Calculated properties

bixbyite In2O3 (Ia-3), Os_In, charge +3, spin 1, on the In site with 6 O at a mean 2.19 Å, about C2 symmetry, nucleus: O with 1 Os at 1.85 Å and 3 In at 2.38 to 2.44 Å, 1.85 Å from the atom with the most spin, mean of 2 alike by HSE06 hybrid DFT => ¹⁷O Fermi contact term -4.95 MHz, A_dip(¹⁷O) (A∥ = A_iso + 2A_dip) -9.05 MHz, electric quadrupole interaction constant eQV_zz/h of O-17 -6.07 MHz, quadrupolar asymmetry parameter ηQ 0.54, Voronoi spin population of the atom 0.111 electrons, atomic s spin population ρs (PAW sphere) 0.002 electrons
anatase TiO2 (I4_1/amd), Mn_Ti, charge 0, spin 3/2, about D2d symmetry, nucleus: O with 1 Mn at 1.89 Å and 2 Ti at 1.94 to 1.95 Å, 1.89 Å from the atom with the most spin, mean of 2 alike by HSE06 hybrid DFT => ¹⁷O Fermi contact term 0.11 MHz, A_dip(¹⁷O) (A∥ = A_iso + 2A_dip) 3.52 MHz, electric quadrupole interaction constant eQV_zz/h of O-17 3.13 MHz, quadrupolar asymmetry parameter ηQ 0.84, Voronoi spin population of the atom 0.000 electrons, p-projected spin magnetization within the atom's PAW sphere -0.008 electrons